Ti$_{7}$NbSi$_{8}$ (space group Pmmm), point defect Hf$_\text{Ti}$ (site 2 of 5), 1 out of 14 by PBE -> lattice constant a 4.326 Å, b lattice parameter 7.280 Å, c lattice constant 7.606 Å, average nearest-neighbor distance at the 12-coordinate dopant site 2.839 Å, relative variation of the volume per atom 1.420 %